Simulation summary

| crystal | space group | functional | result |
|---|---|---|---|
| BaAg(SO4)2 | C2/m, No. 12 | r²SCAN | 4d-projected electron count per Ag site in the occupied bands 9.4; Ag 4d-band center vs. VBM (occupied states) -2.34 eV; 5p-projected electron count per Ba site in the occupied bands 6.0; Ba 5p-band center vs. VBM (occupied states) -10.94 eV; 3p-projected electron count per S site in the occupied bands 1.2; S 3p-band center vs. VBM (occupied states) -6.36 eV |
| C20H20N4O18Tb2 | P-1, No. 2 | r²SCAN+rVV10 shifted to the HSE06 gap | index of refraction at 589 nm along a principal axis tilted 24° from a 1.60; refractive index n at 40° from [010] (λ = 589 nm) 1.85; refractive index n for 589 nm light polarised at 34° to the c axis 2.00 |
| AgSbSe2 (silver antimony selenide) | I41/amd, No. 141 | r²SCAN | CIELAB lightness 81; CIELAB red-green coordinate a* 2; CIELAB yellow-blue coordinate b* -2; C* 2 |
| Rb3Nd2TmTe6 | C2/m | r²SCAN+rVV10 | ΔE_f -1.7 eV/atom |
| Na4Sc3AlO8 | R-3m | r²SCAN | electron effective mass 0.89 m_0 |
| Lu3Ir3Ga8 | Immm, No. 71 | r²SCAN | ΔE_f -0.7 eV/atom |
| KF | Pm-3m | r²SCAN | mean Bader charge on potassium atoms 0.87 e; mean Bader charge on fluorine atoms -0.87 e |
| ScTi2Pd3 | Cmmm, No. 65 | r²SCAN | shortest Ti–Pd distance 2.64 Å; shortest Sc–Pd distance 2.83 Å |
| YNb2Ge2 | I4/mmm, No. 139 | r²SCAN | mean Bader charge on yttrium atoms 1.70 e; mean Bader charge on niobium atoms 0.52 e; mean Bader charge on germanium atoms -1.37 e |
| Al(NO3)(SeO4)·7H2O | P-1, No. 2 | r²SCAN+rVV10 | electron effective mass 12.00 m_0 |
| CrMnCuAu | I-4m2 | r²SCAN | optical absorption per unit volume of a small spherical particle in water between 400 and 700 nm 13 μm²/μm³; optical absorption per unit volume of a small spherical particle in water between 700 and 1350 nm 6.1 μm²/μm³ |
| Fe2RhPd | P4/mmm, No. 123 | r²SCAN | 3d-projected electron count per Fe site in the occupied bands 6.4; normalized first moment of the occupied Fe 3d projected density of states about E_F -3.68 eV; 4d-projected electron count per Rh site in the occupied bands 8.4; normalized first moment of the occupied Rh 4d projected density of states about E_F -2.98 eV; 4d-projected electron count per Pd site in the occupied bands 9.3; normalized first moment of the occupied Pd 4d projected density of states about E_F -3.58 eV |